DFT results

With HSE06, we obtain for TaNi2 [Fd-3m] a ΔEf of -0.06 eV/atom.
Calculations on CdI2-type stannic selenide ((10-10) in-plane biaxial strain of +1.5%, no out-of-plane cell relaxation) with MS-PBEl yield a computed minimum direct band gap of 1.424 eV. Experiment gives unstrained SnSe2 (CdI2 type, P-3m1) a smallest direct gap of 1.62 eV (single crystal, 300 K, forbidden direct transitions, optical absorption edge).
Calculations on Sr8Ir4CoPt3 [R3m] with rMGGAC yield a computed energy band gap of 0.00 eV.
With r2SCAN, we obtain for Ag2SbGaSe4 [Ama2] a volume of 27.8 Å³/atom.